When ZnCu2GeTe2S2 (space group Fmm2) is calculated with r2SCAN+SOC (remark: doubtful: it includes the strain energy of another functional's geometry), the formation energy is -0.34 eV/atom.
When GeAlSbSe (space group P3m1) is calculated with rev-vdW-DF2, the formation energy is -0.32 eV/atom.
We ran PBEsol on Sc2Sr2O2S3 (space group C2/m) and found that its formation energy is -2.58 eV/atom.
When the lanthanum nickel germanide LaNiGe (space group P4/nmm) is calculated with HSE06, the formation energy is -0.74 eV/atom.
When Ba2Cu2HfSeS4 (space group C2/m) is calculated with WC (remark: doubtful: it includes the strain energy of another functional's geometry), the formation energy is -1.53 eV/atom.
When the cadmium gallium bismuth telluride CdGa4Bi4Te (space group R3m) is calculated with HSE06, the formation energy is -0.14 eV/atom.
We ran PBEsol on LiScAuTl intermetallic (space group F-43m) and found that its formation energy is -0.51 eV/atom.
When the yttrium scandium aluminum nitride YScAl2N4 (space group P4mm) is calculated with TM, the formation energy is -1.40 eV/atom.